Computed values

## freestanding (-111)-oriented monoclinic HfO<sub>2</sub> (P21/c) thin film with a thickness of 5 cation layers, 2 O per face in a 44 Å² surface unit cell, each replaced with 2 F
r2SCAN+rVV10 results
remark: not checked against measurements; the k-mesh can miss a band edge
ionisation energy (mean of both faces): 8.36 eV
electron affinity (mean of both faces): 3.67 eV
calculated band gap (counting any surface states): 4.69 eV

## a-InGaZnO<sub>4</sub> (low density, 5.24 g/cc), Ga atom (neighbours O at 1.78, 1.84, 1.87 and 1.90 Å; nearest metal In at 2.98 Å; 2.31 Å from the defect) at interstitial H (charge +1; as a hydroxyl; nearest metals Ga at 2.3 Å, Zn at 2.6 Å, Zn at 2.8 Å, Ga at 3.3 Å and In at 3.5 Å)
LAK ΔSCF on r2SCAN geometries results
remark: not checked against measurements; a learned potential made the glass; without the cell's charged background, about 0.2 eV higher per unit of positive charge
core-level Ga 2p binding-energy shift (relative to its element's mean in the defect-free film): 0.47 eV

## wurtzite AlN [#186], vacant N lattice site, q = +3, n<sub>def</sub> = 1 × 10²⁰ cm⁻³, no scattering by free carriers
r2SCAN + T-matrix and Boltzmann transport results
remark: this method missed its lab check on dopants that give free carriers; the defect's scattering is probably a little low; a lower structure may have been missed; this charge state may not be the stable one
mean phonon-defect scattering rate (2 THz): 1.1 ns⁻¹
mean phonon-defect scattering rate (3 THz): 6.6 ns⁻¹
mean phonon-defect scattering rate (4 THz): 25 ns⁻¹
mean phonon-defect scattering rate (6 THz): 220 ns⁻¹
mean phonon-defect scattering rate (8 THz): 180 ns⁻¹
mean phonon-defect scattering rate (12 THz): 140 ns⁻¹

## reaction Mo((CH3)3CN)2Cl2(g) + 3 H2(g) → Mo(s) + 2 CH3CN(g) + 4 CH4(g) + 2 HCl(g)
ωB97M-V with measured sublimation enthalpies results
remark: this method missed its lab check
reaction enthalpy at 298 K: -0.48 eV

## isolated slab with 12 metal-atom layers built from bulk ferroelectric Pca21 Hf<sub>0.5</sub>Zr<sub>0.5</sub>O<sub>2</sub> in the (110) orientation, bare faces, alternately stacked Hf and Zr planes, polar direction parallel to c
r2SCAN+rVV10 results
remark: this method missed its lab check
change from the bulk in the spacing between cation layers 1 and 2 (counted from the surface, mean of both faces): -17.4 %
change from the bulk in the spacing between cation layers 2 and 3 (counted from the surface, mean of both faces): 7.7 %
change from the bulk in the spacing between cation layers 3 and 4 (counted from the surface, mean of both faces): -4.7 %
change from the bulk in the spacing between cation layers 4 and 5 (counted from the surface, mean of both faces): 1.7 %
change from the bulk in the spacing between cation layers 5 and 6 (counted from the surface, mean of both faces): -1.3 %
change from the bulk in the spacing between cation layers 6 and 7 (counted from the surface, mean of both faces): 0.6 %

## amorphous SiO2 of ordinary density, built by bond switching, one NH3 molecule, at one cell's lowest site, centred 2.11 Å from the nearest atom of the undisturbed glass, closest contact N to Si 1.90 Å
r2SCAN+rVV10 results
remark: not checked against measurements; the glass is a bond-switching model
solution energy (from the free gas, negative if bound): -0.95 eV
zero-point correction to the solution energy: 0.18 eV

## α-GeSe, Cu incorporated on the Ge sublattice (Cu<sub>Ge</sub>), optimal growth conditions for doping, Cu at -0.21 eV and Ge at 0 eV on a chemical-potential scale where the pure elements are 0
r2SCAN+rVV10 with HSE06 band edges + a hydrogenic model with r2SCAN's band mass results
remark: not checked against measurements
formation energy with Fermi level at valence band top (charge 0): 1.08 eV

## organosilicate glass (SiCOH) with CH2 as a quarter of its bridges (modelled as Si32C16O48H32), one Cl2 molecule, at one cell's bottleneck, in a ring of 8 Si, 1 C and 7 O atoms, centred 1.9 Å from the nearest atom of the undisturbed glass, closest contact Cl to H 2.37 Å
r2SCAN on r2SCAN+rVV10 geometries results
remark: not checked against measurements; the glass is a bond-switching model; for the intact gas, which may also react with the glass; one of the path's saddles is unconfirmed, so the barrier may be too low
barrier to permeation (highest point of the easiest path through the glass, relative to the free gas): 4.34 eV
barrier to diffusion (highest point of the easiest path through the glass, relative to the lowest site): 4.45 eV

## gaseous Ir(CO)(NO), name: carbonyl(nitrosyl)iridium
CCSD(T)//ωB97X-D3(BJ) results
remark: not checked against measurements; spin-contaminated
adiabatic ionization energy: 8.82 eV

## 4H-SiC, Mn incorporated on the Si sublattice (Mn<sub>Si</sub>), 4H polytype, charge -2, spin 5/2, on the hexagonal site of Si, about C3v symmetry, nucleus: Mn with 4 C at 2.06 to 2.07 Å, part of the defect and with the most spin
hybrid DFT (HSE06) results
net spin on the atom (in its Voronoi cell): 4.362 electrons
net s spin on the atom (in its PAW sphere): 0.031 electrons
net p spin on the atom (in its PAW sphere): 0.101 electrons
net d spin on the atom (in its PAW sphere): 4.026 electrons

## fluorinated bixbyite In<sub>2</sub>O<sub>3</sub>(111) with 3.4 bridging F/nm², after substituting 2 F for each of 1.7 O/nm², reaction O(surface) + 2 HF(g) → 2 F(surface) + H2O(g), lateral cell area of 1.78 nm²
RPBE//r2SCAN+rVV10 results
remark: not checked against measurements
mean reaction energy (from zero up to this coverage): -0.84 eV
mean reaction energy (from 1.1 per nm² up to this coverage): -0.97 eV

## gas-phase reaction TiCl4 + H2S → TiCl3(SH) + HCl
transition-state theory on ωB97M(2)//PBE0-D3(BJ) results
remark: not checked against measurements; the barrier from the reactants' complex may be much higher
log10 of the rate per molecule in s⁻¹ under 100 Pa of the co-reactant (200 °C): -7.0
log10 of the rate per molecule in s⁻¹ under 100 Pa of the co-reactant (300 °C): -5.2
log10 of the rate per molecule in s⁻¹ under 100 Pa of the co-reactant (400 °C): -3.9